Simulation summary

Crystal & Case & Theory & Total energy per atom referenced to zero strain [meV/atom] & Mean normal membrane stress (tension positive) [N/m] \\
\hline
GaS & 2D slab, under an in-plane biaxial strain of +4.8% & r2SCAN & 41.70 & 4.574 \\